GGA-PBEsol run on NdNi4Ag in F-43m finished: magnetic moment per atom = 0.3 μ_B/atom
PBEsol+D3(BJ) run on KIF2 in P63/mmc finished: heat of formation = -2.1 eV atom⁻¹
r2SCAN+rVV10 run on LaCo2PbSi in I4mm, #107 finished: DOS within ~0.2 eV of E_F = 0.595 states/eV per atom
DFT-LDA run on NbRhGe in F-43m (remark: without LO-TO splitting) finished: highest-frequency Γ mode without LO–TO splitting = 251 cm⁻¹
GGA-PBEsol run on Cu3Ni3Sn2 in Fmmm, #69 finished: DOS within ~0.2 eV of E_F = 0.567 states/eV per atom
GGA-PBEsol run on Ta3TiV2N6 in P-6, #174 finished: atomic volume = 10 Å³/atom
PBEsol+SOC run on Mn3Pt in Pm-3m, +3% biaxial strain in the (110) plane (remark: doubtful) finished: magnetic moment per atom = 0.6 μ_B/atom
PET-MAD-S 1.6 (machine-learned potential) run on InGaSbN in P4/nmm (remark: doubtful: it relaxed to a cell whose proportions differ from the given one's by over 8%) finished: heat of formation = 0.4 eV atom⁻¹
r2SCAN meta-GGA run on Sc3GeSe2 in Immm, #71, uniaxial strain ∥ [100]: +3% finished: lattice parameter a = 3.993 Å, b-axis length = 5.449 Å, length of lattice vector c = 11.57 Å, crystal density = 4.822 g/cm3, average nearest-neighbor distance = 2.711 Å, d_min(Se–first shell) = 2.728 Å
rev-vdW-DF2 run on InAl3AsSb3 in Amm2, #38 finished: Voigt–Reuss–Hill shear modulus = 27.73 GPa, E_Hill = 70.13 GPa, ν_VRH = 0.265, empirically estimated Vickers hardness = 4.187 GPa, v_L (polycrystal) = 4.431 km s⁻¹
rVV10 run on ZrHf2S3Se3 in P3m1, #156 (remark: without LO-TO splitting) finished: highest-frequency Γ mode without LO–TO splitting = 312 cm⁻¹
PET-OMat-S (machine-learned potential) run on Ga3Al2BN6 in P3m1 finished: Voigt–Reuss–Hill shear modulus = 40.59 GPa, E_Hill = 113.7 GPa, elastic stiffness c11 = 238.9 GPa, elastic stiffness c12 = 232.6 GPa, elastic stiffness c13 = 79.04 GPa, elastic stiffness c33 = 453.8 GPa
GGA-PBEsol run on wurtsalt ZnZrN2 in P3m1, at 2.5 GPa (remark: without LO-TO splitting) finished: highest-frequency Γ mode without LO–TO splitting = 692 cm⁻¹
DD-RSH-CAM run on Mg2SiO4 in P-3m1, #164 finished: calculated minimum direct band gap = 9.196 eV; vs experiment: Mg2SiO4 (forsterite, Pnma): optical gap = 7.5 eV (single crystal, onset of absorption, possibly excitonic, band gap may be higher, optical transmission)
HSE06 hybrid DFT run on CaMn2NAs in Cmcm, #63 (remark: not the ground state) finished: maximum local spin moment = 3.272 μB
rVV10 run on C2F6S in P21/m, #11 finished: atomic volume = 14 Å³/atom